Computed values

We ran optB88-vdW//rev-vdW-DF2 on the reaction Co(CO)3(NO)(g) → Co(s) + 3 CO(g) + NO(g) (remark: this method missed its lab check, putting depositions too far uphill) and found that its electronic reaction energy is 3.76 eV, its reaction free energy with each gas at 1 bar (200 °C) is 1.55 eV, its reaction free energy with each gas at 1 bar (300 °C) is 1.14 eV and its reaction free energy with each gas at 1 bar (400 °C) is 0.73 eV.

We ran r²SCAN+rVV10//rev-vdW-DF2 on the reaction Ni(dmap)2(g) + 2 BH3(g) → Ni(s) + 2 BH2OCH(CH2N(CH3)2)(CH3)(g) + H2(g) (dmap: 1-dimethylamino-2-propoxide) (remark: this method missed its lab check, putting depositions too far uphill) and found that its electronic reaction energy is -4.49 eV, its reaction free energy with each gas at 1 bar (200 °C) is -4.32 eV, its reaction free energy with each gas at 1 bar (300 °C) is -4.31 eV and its reaction free energy with each gas at 1 bar (400 °C) is -4.29 eV.

When the reaction TiBr4(g) + 2 SiHCl3(g) + 4 H2(g) → TiSi2(s) + 4 HBr(g) + 6 HCl(g) is calculated with rev-vdW-DF2 (remark: this method missed its lab check, putting depositions too far uphill), the electronic reaction energy is 7.64 eV, the reaction free energy with each gas at 1 bar (200 °C) is 5.56 eV, the reaction free energy with each gas at 1 bar (300 °C) is 5.14 eV and the reaction free energy with each gas at 1 bar (400 °C) is 4.73 eV.

When the reaction Zn(C2H5)2(g) + 1/4 [CuCl]4(g) → Cu(s) + Zn(C2H5)Cl(g) + 1/2 C2H4(g) + 1/2 C2H6(g) is calculated with RPBE//rev-vdW-DF2 (remark: this method missed its lab check, putting depositions too far uphill), the electronic reaction energy is -0.93 eV, the reaction free energy with each gas at 1 bar (200 °C) is -1.38 eV, the reaction free energy with each gas at 1 bar (300 °C) is -1.47 eV and the reaction free energy with each gas at 1 bar (400 °C) is -1.55 eV.

When the reaction WO2Cl2(g) + 1/2 CH3OH(g) → W(s) + 1/2 CO(g) + O2(g) + 2 HCl(g) is calculated with RPBE//rev-vdW-DF2 (remark: this method missed its lab check, putting depositions too far uphill), the electronic reaction energy is 6.43 eV, the reaction free energy with each gas at 1 bar (200 °C) is 4.97 eV, the reaction free energy with each gas at 1 bar (300 °C) is 4.71 eV and the reaction free energy with each gas at 1 bar (400 °C) is 4.45 eV.

When the reaction ZrBr$_{4}$(g) + 4 SiH$_{2}$Cl$_{2}$(g) → ZrSi$_{2}$(s) + 2 SiCl$_{2}$(g) + 4 HBr(g) + 4 HCl(g), per ZrBr$_{4}$ consumed is calculated with r²SCAN+rVV10//rev-vdW-DF2 (remark: this method missed its lab check, putting depositions too far uphill), the electronic reaction energy is 10.32 eV, the reaction free energy with each gas at 1 bar (200 °C) is 6.97 eV, the reaction free energy with each gas at 1 bar (300 °C) is 6.33 eV and the reaction free energy with each gas at 1 bar (400 °C) is 5.69 eV.

When the reaction 2 MoOCl4(g) + 4 SiH3Cl(g) → MoSi2(s) + MoO2Cl2(g) + 2 SiCl2(g) + 3 Cl2(g) + 6 H2(g) is calculated with r²SCAN+rVV10//rev-vdW-DF2 (remark: this method missed its lab check, putting depositions too far uphill), the electronic reaction energy is 8.31 eV, the reaction free energy with each gas at 1 bar (200 °C) is 4.55 eV, the reaction free energy with each gas at 1 bar (300 °C) is 3.85 eV and the reaction free energy with each gas at 1 bar (400 °C) is 3.14 eV.

When ScSi(s) formation via ScI$_{3}$(g) + 5/6 Si$_{3}$H$_{8}$(g) → ScSi(s) + 3/2 SiI$_{2}$(g) + 10/3 H$_{2}$(g) is calculated with rev-vdW-DF2 (remark: this method missed its lab check, putting depositions too far uphill), the electronic reaction energy is 1.82 eV, the reaction free energy with each gas at 1 bar (200 °C) is 0.16 eV, the reaction free energy with each gas at 1 bar (300 °C) is -0.15 eV and the reaction free energy with each gas at 1 bar (400 °C) is -0.47 eV.

We ran r²SCAN+rVV10//rev-vdW-DF2 on the reaction Hf(CH3O)(MeCp)2(CH3)(g) + SiH3N(CH3)2(g) → HfSi(s) + 2 cyclo[C(CH2)CHCHCHCH](g) + CH3NCH2(g) + HCHO(g) + 3 H2(g) + CH4(g) (remark: this method missed its lab check, putting depositions too far uphill) and found that its electronic reaction energy is 7.19 eV, its reaction free energy with each gas at 1 bar (200 °C) is 2.64 eV, its reaction free energy with each gas at 1 bar (300 °C) is 1.84 eV and its reaction free energy with each gas at 1 bar (400 °C) is 1.04 eV.

We ran r²SCAN+rVV10//rev-vdW-DF2 on the reaction MoO2I2(g) → Mo(s) + I2(g) + O2(g) (remark: this method missed its lab check, putting depositions too far uphill) and found that its electronic reaction energy is 5.47 eV, its reaction free energy with each gas at 1 bar (200 °C) is 4.88 eV, its reaction free energy with each gas at 1 bar (300 °C) is 4.77 eV and its reaction free energy with each gas at 1 bar (400 °C) is 4.65 eV.

We ran r²SCAN+rVV10//rev-vdW-DF2 on the reaction NbH3Cp2(g) + 4 SiH3Cl(g) → NbSi2(s) + 2 CpH(g) + 2 SiH2Cl2(g) + 9/2 H2(g) (remark: this method missed its lab check, putting depositions too far uphill) and found that its electronic reaction energy is -0.72 eV, its reaction free energy with each gas at 1 bar (200 °C) is -2.76 eV, its reaction free energy with each gas at 1 bar (300 °C) is -3.17 eV and its reaction free energy with each gas at 1 bar (400 °C) is -3.58 eV.

We ran optB88-vdW//rev-vdW-DF2 on the reaction Ni(EtCp)2(g) + 1/2 Si2Cl6(g) + 1/2 H2(g) → NiSi(s) + 2 cyclo[C(CHCH3)CHCHCHCH](g) + 3 HCl(g) (remark: this method missed its lab check, putting depositions too far uphill) and found that its electronic reaction energy is 2.80 eV, its reaction free energy with each gas at 1 bar (200 °C) is 0.38 eV, its reaction free energy with each gas at 1 bar (300 °C) is -0.06 eV and its reaction free energy with each gas at 1 bar (400 °C) is -0.50 eV.

When the reaction 5 MoO2Cl2(g) + 31/2 SiH3N(CH3)2(g) → Mo5Si3(s) + 5/2 SiCl4(g) + 31/2 CH3NCH2(g) + 10 SiO(g) + 31 H2(g) is calculated with RPBE//rev-vdW-DF2 (remark: this method missed its lab check, putting depositions too far uphill), the electronic reaction energy is 25.74 eV, the reaction free energy with each gas at 1 bar (200 °C) is -1.22 eV, the reaction free energy with each gas at 1 bar (300 °C) is -6.00 eV and the reaction free energy with each gas at 1 bar (400 °C) is -10.83 eV.

We ran r²SCAN+rVV10//rev-vdW-DF2 on the reaction TaH3Cp2(g) + 4 SiH3Cl(g) → TaSi2(s) + 2 CpH(g) + 2 SiH2Cl2(g) + 9/2 H2(g) (remark: this method missed its lab check, putting depositions too far uphill) and found that its electronic reaction energy is -0.59 eV, its reaction free energy with each gas at 1 bar (200 °C) is -2.65 eV, its reaction free energy with each gas at 1 bar (300 °C) is -3.06 eV and its reaction free energy with each gas at 1 bar (400 °C) is -3.47 eV.

When the reaction Ru(C6H6)(tmm)(g) + 4 CH3CH(CH3)OH(g) → Ru(s) + 4 CH3C(CH2)OH(g) + 5 C2H4(g) (tmm: trimethylenemethane) is calculated with r²SCAN+rVV10//rev-vdW-DF2 (remark: this method missed its lab check, putting depositions too far uphill), the electronic reaction energy is 4.85 eV, the reaction free energy with each gas at 1 bar (200 °C) is 1.07 eV, the reaction free energy with each gas at 1 bar (300 °C) is 0.36 eV and the reaction free energy with each gas at 1 bar (400 °C) is -0.33 eV.

We ran optB88-vdW//rev-vdW-DF2 on the reaction CoCp2(g) + 2 SiH3N(CH3)2(g) → CoSi2(s) + 2 CH3NCH2(g) + 5 C2H2(g) + 4 H2(g) (remark: this method missed its lab check, putting depositions too far uphill) and found that its electronic reaction energy is 11.28 eV, its reaction free energy with each gas at 1 bar (200 °C) is 4.94 eV, its reaction free energy with each gas at 1 bar (300 °C) is 3.80 eV and its reaction free energy with each gas at 1 bar (400 °C) is 2.65 eV.

We ran rev-vdW-DF2 on the reaction Ru(acac)2(CO)2(g) + 11/6 SiH3Cl(g) → RuSi(s) + 1/6 SiHCl3(g) + 2 CH3CHO(g) + 4/3 CH3CCH(g) + 2/3 SiCl2(g) + 4 CO(g) + 3 H2(g) (acac: acetylacetonate) (remark: this method missed its lab check, putting depositions too far uphill) and found that its electronic reaction energy is 7.60 eV, its reaction free energy with each gas at 1 bar (200 °C) is 0.80 eV, its reaction free energy with each gas at 1 bar (300 °C) is -0.45 eV and its reaction free energy with each gas at 1 bar (400 °C) is -1.70 eV.

When the growth of solid Ti$_{5}$Si$_{3}$ from vapor-phase reactants (5 Ti(CH$_{3}$)Cl$_{3}$ + 21 SiH$_{3}$Cl → Ti$_{5}$Si$_{3}$ + 18 SiH$_{2}$Cl$_{2}$↑ + 11 H$_{2}$↑ + 5 CH$_{4}$↑) is calculated with RPBE//rev-vdW-DF2 (remark: this method missed its lab check, putting depositions too far uphill), the electronic reaction energy is -3.24 eV, the reaction free energy with each gas at 1 bar (200 °C) is -6.14 eV, the reaction free energy with each gas at 1 bar (300 °C) is -6.79 eV and the reaction free energy with each gas at 1 bar (400 °C) is -7.43 eV.

We ran r²SCAN+rVV10//rev-vdW-DF2 on the reaction Cu(P(CH3)3)(acac)(g) + [AlI3]2(g) + 2 H2(g) → CuAl(s) + Al(acac)I2(g) + P(CH3)3(g) + 4 HI(g) (acac: acetylacetonate) (remark: this method missed its lab check, putting depositions too far uphill) and found that its electronic reaction energy is 1.80 eV, its reaction free energy with each gas at 1 bar (200 °C) is 0.32 eV, its reaction free energy with each gas at 1 bar (300 °C) is 0.05 eV and its reaction free energy with each gas at 1 bar (400 °C) is -0.21 eV.

We ran rev-vdW-DF2 on the reaction Ru(CO)4(g) + Al(CH3)3(g) → RuAl(s) + 3/2 C2H6(g) + 4 CO(g) (remark: this method missed its lab check, putting depositions too far uphill) and found that its electronic reaction energy is -0.22 eV, its reaction free energy with each gas at 1 bar (200 °C) is -2.16 eV, its reaction free energy with each gas at 1 bar (300 °C) is -2.54 eV and its reaction free energy with each gas at 1 bar (400 °C) is -2.92 eV.

We ran optB88-vdW//rev-vdW-DF2 on the reaction TiI4(g) + 7/3 SiH3CH3(g) → TiSi(s) + 4/3 SiI3CH3(g) + 3 H2(g) + CH4(g) (remark: this method missed its lab check, putting depositions too far uphill) and found that its electronic reaction energy is -0.09 eV, its reaction free energy with each gas at 1 bar (200 °C) is -0.94 eV, its reaction free energy with each gas at 1 bar (300 °C) is -1.10 eV and its reaction free energy with each gas at 1 bar (400 °C) is -1.28 eV.

We ran r²SCAN+rVV10//rev-vdW-DF2 on the reaction W((CH3)3CN)2(N(CH3)2)2(g) + 3 SiH2I2(g) → WSi2(s) + 2 CH3C(CH2)CH3(g) + 2 CH3NCH2(g) + SiI2(g) + 2 NH3(g) + 4 HI(g) (remark: this method missed its lab check, putting depositions too far uphill) and found that its electronic reaction energy is 5.82 eV, its reaction free energy with each gas at 1 bar (200 °C) is 0.58 eV, its reaction free energy with each gas at 1 bar (300 °C) is -0.43 eV and its reaction free energy with each gas at 1 bar (400 °C) is -1.44 eV.

We ran rev-vdW-DF2 on the reaction Ir(hfac)(CO)2(g) + 4 CH3CH(CH3)OH(g) → Ir(s) + 4 CH3C(CH3)O(g) + 3/2 C2H2(g) + 4 CO(g) + 6 HF(g) (hfac: hexafluoroacetylacetonate) (remark: this method missed its lab check, putting depositions too far uphill) and found that its electronic reaction energy is 6.53 eV, its reaction free energy with each gas at 1 bar (200 °C) is -2.43 eV, its reaction free energy with each gas at 1 bar (300 °C) is -4.10 eV and its reaction free energy with each gas at 1 bar (400 °C) is -5.77 eV.

We ran optB88-vdW//rev-vdW-DF2 on the reaction Ta(N(CH3)2)5(g) + 3 N2H4(g) → TaN(s) + 10 HCN(g) + 16 H2(g) (remark: this method missed its lab check, putting depositions too far uphill) and found that its electronic reaction energy is 15.39 eV, its reaction free energy with each gas at 1 bar (200 °C) is -3.12 eV, its reaction free energy with each gas at 1 bar (300 °C) is -6.12 eV and its reaction free energy with each gas at 1 bar (400 °C) is -9.16 eV.

We ran rev-vdW-DF2 on the reaction Ni(Me-amd)2(g) + 2 Al(CH3)3(g) → NiAl(s) + Al(Me-amd)(CH3)2(g) + CH3NC(CH3)NCH2(g) + 1/2 H2(g) + 4 CH3(g) (Me-amd: N,N'-dimethylacetamidinate) (remark: this method missed its lab check, putting depositions too far uphill) and found that its electronic reaction energy is 4.80 eV, its reaction free energy with each gas at 1 bar (200 °C) is 2.11 eV, its reaction free energy with each gas at 1 bar (300 °C) is 1.65 eV and its reaction free energy with each gas at 1 bar (400 °C) is 1.19 eV.

When the reaction Ru(acac)2(CO)2(g) + 6 AlH3(N(CH3)3)(g) → RuAl6(s) + 6 N(CH3)3(g) + 2 CH3CHCH2(g) + 6 CO(g) + 10 H2(g) (acac: acetylacetonate) is calculated with optB88-vdW//rev-vdW-DF2 (remark: this method missed its lab check, putting depositions too far uphill), the electronic reaction energy is 6.63 eV, the reaction free energy with each gas at 1 bar (200 °C) is -5.52 eV, the reaction free energy with each gas at 1 bar (300 °C) is -7.81 eV and the reaction free energy with each gas at 1 bar (400 °C) is -10.10 eV.

When the reaction 2/7 Mo5Si3(s) + Si2H6(g) → 10/7 MoSi2(s) + 3 H2(g) is calculated with optB88-vdW//rev-vdW-DF2 (remark: not checked against measurements), the electronic reaction energy is -1.24 eV, the reaction free energy with each gas at 1 bar (200 °C) is -2.17 eV, the reaction free energy with each gas at 1 bar (300 °C) is -2.34 eV and the reaction free energy with each gas at 1 bar (400 °C) is -2.52 eV.

When the reaction Ti(N(CH3)2)3Cp(g) + 6 H2(g) → Ti(s) + 3 HCN(g) + 8 CH4(g) is calculated with optB88-vdW//rev-vdW-DF2 (remark: this method missed its lab check, putting depositions too far uphill), the electronic reaction energy is 0.24 eV, the reaction free energy with each gas at 1 bar (200 °C) is -2.77 eV, the reaction free energy with each gas at 1 bar (300 °C) is -3.48 eV and the reaction free energy with each gas at 1 bar (400 °C) is -4.15 eV.

When the reaction Ir(EtCp)(cod)(g) + AlH3(N(CH3)3)(g) → IrAl(s) + cyclo[C(CHCH3)CHCHCHCH](g) + N(CH3)3(g) + 4 C2H4(g) (cod: 1,5-cyclooctadiene) is calculated with optB88-vdW//rev-vdW-DF2 (remark: this method missed its lab check, putting depositions too far uphill), the electronic reaction energy is 0.43 eV, the reaction free energy with each gas at 1 bar (200 °C) is -3.09 eV, the reaction free energy with each gas at 1 bar (300 °C) is -3.80 eV and the reaction free energy with each gas at 1 bar (400 °C) is -4.50 eV.

When the reaction Rh(MeCp)(chd)(g) + 33/4 O2(g) → Rh(s) + C6H6(g) + 6 CO2(g) + 9/2 H2O(g) (chd: 1,3-cyclohexadiene) is calculated with RPBE//rev-vdW-DF2 (remark: this method missed its lab check, putting depositions too far uphill), the electronic reaction energy is -34.43 eV, the reaction free energy with each gas at 1 bar (200 °C) is -35.64 eV, the reaction free energy with each gas at 1 bar (300 °C) is -35.93 eV and the reaction free energy with each gas at 1 bar (400 °C) is -36.23 eV.

We ran r²SCAN+rVV10//rev-vdW-DF2 on the reaction TiCpCl3(g) + 5 Al(C2H5)3(g) → Al3Ti(s) + AlCp(g) + AlCl3(g) + 15 C2H4(g) + 15/2 H2(g) (remark: this method missed its lab check, putting depositions too far uphill) and found that its electronic reaction energy is 16.12 eV, its reaction free energy with each gas at 1 bar (200 °C) is 2.66 eV, its reaction free energy with each gas at 1 bar (300 °C) is 0.31 eV and its reaction free energy with each gas at 1 bar (400 °C) is -2.01 eV.

When the reaction of Pt(CH2CHCH2)2 gas with 6 (CH3)2NNH2 gas to form solid platinum, 6 CH3NCH2(g), 6 HCN(g) and 11 H2(g) is calculated with r²SCAN+rVV10//rev-vdW-DF2 (remark: this method missed its lab check, putting depositions too far uphill), the electronic reaction energy is 11.58 eV, the reaction free energy with each gas at 1 bar (200 °C) is -2.39 eV, the reaction free energy with each gas at 1 bar (300 °C) is -4.67 eV and the reaction free energy with each gas at 1 bar (400 °C) is -6.98 eV.